{"formula": "MgNbPt6", "sg": "P4/mmm", "xc": "r²SCAN", "B_0 [GPa]": 234}